Computed values

PET-OMat-S (machine-learned potential) gives a neutral Ge vacancy (V$_\text{Ge}$) (next to 1 Ge, 2 Rh and 2 Ru) in La$_{2}$Ru$_{3}$RhGe$_{4}$ (space group P$\bar{4}$m2) (30-atom cell, from the pure elements) a formation enthalpy of 3.3 eV. DFT-PBEsol gives a neutral Te vacancy (site 3 of 5) in Ge8SSe2Te5 (space group P1) (48-atom cell, from the pure elements) a formation enthalpy of 2.3 eV. DFT (r2SCAN) predicts that a neutral Fe vacancy in BaFeNiP2 (space group C2) (30-atom cell, from the pure elements) has a formation enthalpy of 1.3 eV. DFT-PBEsol gives neutral interstitial F (F$_\text{i}$) in Si$_{3}$C$_{2}$Ge (space group P$\bar{4}$m2) (48-atom cell, from the pure elements) (remark: doubtful: the cell, or its vacuum, may be too small for this result) a formation enthalpy of -2.6 eV. DFT (r2SCAN) gives a neutral Pb vacancy (V$_\text{Pb}$) (site 1 of 2) in Pb$_{2}$CdSSe$_{2}$ (space group Imm2) (30-atom cell, from the pure elements) a formation enthalpy of 2.2 eV. DFT (r2SCAN) predicts that a neutral Zn vacancy (8-fold site) in Sr3Zn8Ga3 (space group P-1) (28-atom cell, from the pure elements) (remark: doubtful: a label or description may not fit the structure that was computed) has a formation enthalpy of 0.9 eV. r2SCAN+SOC predicts that a neutral Ag antisite on the Rh site (Ag$_\text{Rh}$) in Ba$_{8}$Rh$_{3}$Ag (space group R$\bar{3}$m) (24-atom cell, from the pure elements) (remark: doubtful: it includes the strain energy of another functional's geometry) has a formation enthalpy of 0.1 eV. WC gives the neutral Cs self-interstitial (Cs$_\text{i}$) in CsMg$_{4}$As$_{3}$ (space group P4/mmm) (32-atom cell, from the pure elements) (remark: doubtful: it includes the strain energy of another functional's geometry) a formation enthalpy of 2.0 eV. BEEF-vdW gives a neutral Cr antisite on the Hf site (Cr$_\text{Hf}$) in Hf$_{2}$WCr$_{3}$ (space group R$\bar{3}$m) (24-atom cell, from the pure elements) (remark: doubtful: it includes the strain energy of another functional's geometry) a formation enthalpy of 1.8 eV. r2SCAN+rVV10 gives a neutral S antisite on the P site (S$_\text{P}$) in cobalt phosphosulfide (space group Pmn2$_{1}$) (24-atom cell, from the pure elements) a formation enthalpy of 0.7 eV. DFT (r2SCAN) predicts that neutral interstitial H (H$_\text{i}$) in Hf$_{3}$Cu$_{4}$Si$_{4}$ (space group C2/m) (33-atom cell, from the pure elements) has a formation enthalpy of 0.7 eV. TM predicts that a neutral Au vacancy (V$_\text{Au}$) (site 1 of 2) in Ca$_{8}$PdAu$_{5}$ (space group I$\bar{4}$) (28-atom cell, from the pure elements) (remark: doubtful: it includes the strain energy of another functional's geometry) has a formation enthalpy of 1.3 eV.